First-principles data

Ge9C (space group Cm), neutral missing germanium atom (v_Ge) (site 4 of 5), Ge-rich environment, 30 atoms per supercell
functional: r2SCAN
defect formation energy: 2.63 eV

(11-20)-oriented RbLiPdF6 surface (space group P312), 10.5 Å slab
functional: HSE06
electron affinity (EA): 7.01 eV

ZrAuAl2 (space group P4/mmm)
functional: PBEsol
electronic density of states near the Fermi level (within about 0.4 eV): 0.398 states/eV per atom

UNI (space group P4/nmm)
functional: rVV10
total magnetic moment per atom: 0.67 Bohr magnetons per atom

(10-10)-oriented Sc3Pt2Ga3 surface (space group P-62m), 12.2 Å slab
functional: r2SCAN
surface energy: 1.63 J/m²

(100)-oriented NaLiZnO2 surface (space group C2/m), 21.1 Å slab
functional: LDA
remark: doubtful: it includes the strain energy of another functional's geometry
surface energy: 0.58 J/m²

Sr2NiSbO6 (space group Fm-3m)
functional: SCAN
cell volume per atom: 11.9 Å^3/atom

orthorhombic CaTiO3 (space group Pnma), (001) surface, 10.7 Å film
functional: LDA
remark: doubtful: it includes the strain energy of another functional's geometry
surface energy: 1.34 J/m²

(110)-oriented HfPd2Au surface (space group P4/mmm), 4.8 Å slab
functional: HSE06
remark: doubtful: it includes the strain energy of another functional's geometry
surface energy: 1.33 J/m²

UOSe (space group P4/nmm)
functional: HSE06
largest on-site spin moment: 1.714 μ_B
measured: ordered moment = 2.2 μB (tetragonal, for U, neutron diffraction)

Ta2Te2Se, nanosheet
functional: r2SCAN
cell parameter a: 3.485 Å
lattice parameter b: 20.57 Å
thickness between the outermost atoms: 4.360 Å

Y4CNSe2 (space group P2/m), neutral missing nitrogen atom (v_N), 32 atoms/cell
functional: PBEsol
electronic density of states near the Fermi level (within about 0.4 eV): 0.285 states/eV per atom

(100)-oriented tetragonal CePdAl3 surface, 10.6 Å slab
functional: r2SCAN
mean nearest-neighbour distance: 2.605 Å
film thickness measured between the outermost atomic centers: 8.774 Å
shortest interatomic distance d_min: 2.403 Å

Ni2Se3S (space group C2/m), sheet, 1 layer
functional: rVV10
formation energy: -0.15 eV atom⁻¹

Ir12Sn3Ge (space group P-42m)
functional: PBEsol
electronic density of states near the Fermi level (within about 0.4 eV): 0.699 states/eV per atom

Mg2PdAu8 (space group C2/m), (110) surface, 7.8 Å film
functional: r2SCAN
work function φ: 4.37 eV